Crystal, Case, Method, Remark, (0/−2) level's depth below the conduction band minimum [eV], (0/−1) level's depth below the conduction band minimum [eV], (−1/−2) level's depth below the conduction band minimum [eV]
interstitial O₂ in low-density a-InGaZnO₄ (5.53 g/cm³), "at a site beside a void where it rests at charge 0 as a triplet O2 molecule, with O bonded to no metal, and O bonded to no metal", HSE06, "a learned potential made the glass; not checked against measurements, and a related check on crystals missed; one site in one model", 0.00, 0.18, -0.18